Calculated properties

At the HSE06+D3 level, Tl2H2TeSe in P-1, triclinic shows an enthalpy of mixing ΔH_mix from the P-1 end members TlHSe and TlHTe of 4.554 meV/atom.